DFT results

Q: What does r2SCAN+rVV10 give for substitutional C on the N site at the 180° domain wall lying in the (10-10) plane of wurtzite AlN (IDB*-type zigzag wall, +4% biaxial c-plane strain, defect charge -1, wall area per defect 94 Å²)?
A: The distance from C to its nearest bonded neighbour at the lowest-energy domain-wall site is 1.93 Å, the q_Bader(C) at the most stable domain-wall site is -3.11 e, the distance from C to its nearest bonded neighbor in the preferred domain is 1.93 Å and the q_Bader(C) in the preferred domain is -3.09 e.

Task: estimate the r2SCAN+rVV10 result for Si in place of Al paired with C in place of N at the 180° domain wall on (11-20) in wurtzite AlN (the armchair inversion boundary, charge 0, defect at (0.333, 0.667, 0) and (-0.333, 0.333, 0) of the non-polar parent's cell, one defect per 107 Å² of wall).
Answer: distance from C to its nearest bonded neighbor in the preferred domain 1.78 Å and q_Bader(C) in the preferred domain -3.05 e